DFT results

| Formula | Symmetry | Functional | Bulk modulus K [GPa] |
|---|---|---|---|
| Pb2Sc9N6S2 | P-3m1 | DFT-r2SCAN | 118 |